First-principles data

We ran HSE06 on Co incorporated on the B sublattice (Co_B) in c-BN (charge 0, spin 1, about Cs symmetry, nucleus: B with 4 N at 1.51 to 1.57 Å, 2.63 Å from the atom with the most spin) (remark: in a test radical the isotropic part was over 25% off the all-electron value) and found that its isotropic hyperfine parameter a for ¹¹B is 1.31 MHz and its b(¹¹B) (A∥ = a + 2b) is 1.11 MHz.